[r2SCAN+rVV10] sphalerite-type AlN with Zn and Ta occupying 8.33% and 4.17% of the cation sublattice, respectively, fully relaxed, single Al42Zn4Ta2N48 SQS (remark: not checked against measurements): cell parameter a = 4.404 angstrom
[rev-vdW-DF2//r2SCAN+rVV10] 1,3-dimethylimidazol-2-ylidene adsorbed on amorphous HfO2 with 6.7 OH per nm², molecular adsorption, coverage 0.84 nm⁻² (remark: not checked against measurements; one small patch, and a learned potential made the glass): adsorbate binding energy Eb (more negative = stronger binding) = -1.50 eV
[GGA-PBEsol] substitutional La on the Zr site in the TiN(001)/m-ZrO2(010)/TiN(001) metal–insulator–metal stack, site coordinated to 1 N and 6 O, 2.7 Å from the electrode's surface plane at interface 1, 9.2×10¹³ cm⁻² (remark: one site in one model; the oxide holds a little charge at the Fermi level; only its sign was checked against measurements): shift in electron barrier height (positive if the EWF increases) = 0.02 eV
[ωB97M-V/C-PCM//B3LYP-D4] solution-phase reaction CH3C(O)OOH + Si2H6 → CH3COOH + SiH2(OH)(SiH3) (solvent: water), purely implicit solvation in pure water, undissociated molecules at 1 M (remark: checked against only a few measurements): Gibbs free energy of reaction at 25 °C = -405.1 kJ/mol
[transition-state theory on r2SCAN+rVV10] otherwise clean Si(001)-(2×1) with one As substituent in the nearest equivalent top site unbonded to the site, reaction Cl* + H* → HCl(g) (recombinative desorption) at the two atoms of one dimer (Si-Cl and Si-H), 2.36 nm² surface cell (remark: this method missed its lab check on barriers; the products lie above the transition state; the saddle may be that of another motion): log10 of the rate constant in s⁻¹ at 400 °C = -6.1, log10 of the rate constant in s⁻¹ at 600 °C = -1.3, log10 of the rate constant in s⁻¹ at 800 °C = 1.7, log10 of the rate constant in s⁻¹ at 1000 °C = 3.8
[ωB97M-V//ωB97X-D3(BJ)] gas-phase dissociation AlMe2Ph⁻ → AlMePh + CH3⁻ (remark: not checked against measurements): reaction energy for dissociation at 0 K = 3.66 eV
[r2SCAN with semicore states] amorphous InGaZnO4 of low density (5.24 g/cm³), Ga atom (bonded to 4 O at 1.81 to 1.91 Å), defect-free, quenched sample 2 (remark: such values missed their lab check; a learned potential made the glass): ⁷¹Ga quadrupolar coupling constant C_Q = 23.0 MHz
[scalar-relativistic PBE0] pair of neutral Rb and Sn atoms in vacuum, pair energy minus the sum of the isolated-atom energies, lowest state found (remark: not checked against measurements): interaction potential at an internuclear distance of 0.3 Å = 10904.8 eV, interaction potential at an internuclear distance of 0.35 Å = 7457.5 eV, interaction potential at an internuclear distance of 0.4 Å = 5218.9 eV, interaction potential at an internuclear distance of 0.45 Å = 3686.9 eV, interaction potential at an internuclear distance of 0.5 Å = 2691.5 eV, interaction potential at an internuclear distance of 0.6 Å = 1548.7 eV
[PBE0-D3(BJ)] gas-phase reaction CH3C(CH3)NH → CH3C(CH3)N + H (remark: not checked against measurements): heat of reaction, ΔH, at 298 K = 365.0 kJ/mol, entropy change on reaction at a temperature of 298 K and a pressure of 1 bar = 113 J/(mol K)
[LC-ωPBE-D3(BJ)/SMD//B3LYP-D4 with no outer waters] aqueous conversion of [Fe(CN)4(H2O)2]²⁻ (octahedral, singlet, ligand bound by 4 C) to [Fe(CN)4]²⁻ (tetrahedral, quintet, ligand bound by 4 C), balanced by liquid water; ligand, in any protonation state: cyanide (remark: not checked against measurements; a species may have a lower form): standard Gibbs energy change (ΔG°, 25 °C) = -6.7 kJ/mol
[r2SCAN-D4//ωB97X-D3(BJ)] gas-phase ion-pair formation e⁻ + SeCl(NEtMe) → SeCl⁻ + NEtMe⁺ (rearranged) + e⁻ (remark: not checked against measurements): Eth (thermochemical, 0 K) = 5.21 eV
[RPBE//r2SCAN+rVV10] H-terminated Ge(001)-(2×1) except at the reaction site, reaction SbH3(g) → SbH2* + H* (dissociative adsorption) at the two atoms of one dimer (bare Ge and bare Ge), 2.56 nm² surface cell (remark: r2SCAN+rVV10 missed its lab check on barriers): activation barrier from the adsorbed state = 0.42 eV, transition-state energy relative to the separated reactants = 0.22 eV, reverse reaction barrier = 1.57 eV
[ωB97M-V//ωB97X-D3(BJ)] cleavage of free IrBr3⁺ into IrBr2 and Br with the charge retained on the Br fragment (remark: not checked against measurements; a ground state's spin is unsure): reaction energy for dissociation at 0 K = 4.25 eV
[PBEsol on HSE06 geometries] beta-silicon nitride, point defect Ta_i, charge +3, spin 1, about S6 symmetry, nucleus: Si with 4 N at 1.72 to 1.75 Å, 4.55 Å from the atom with the most spin, mean of 6 alike: N↑ − N↓ in the atom's Voronoi cell = 0.002 electrons
[GGA-PBEsol] a stack of monoclinic HfO2(010) between Mo(110) electrodes with 5.6 more O per nm², interface 2 (remark: one small model of the interface; the same calculation in HSE06 failed its lab check): electron injection barrier from the gate Fermi level into the oxide conduction band = 0.95 eV
[transition-state theory on rev-vdW-DF2//r2SCAN+rVV10] pristine Pt(111), reaction Hf(NMe2)4 → C8H23HfN4* + H* (by C-H scission; Hf(NMe2)4 = tetrakis(dimethylamido)hafnium) at a full inhibitor layer of acetylacetone (enol) (bound by Hacac → C5H7O2* + ½ H2; 2.4 per nm²), less one molecule per cell,, 1.67 nm² supercell, gas pressure 10 Pa (remark: not checked against measurements; with estimated vibrations): Arrhenius activation energy of the reaction from the adsorbed state at 250 °C = 0.26 eV, decadic logarithm of the rate coefficient in s⁻¹ for reaction out of the adsorbed state at 250 °C = 6.7, log10(k_rev/s⁻¹) at 250 °C = 7.0, lg of the reactive collision probability at the surface at 250 °C = -3.5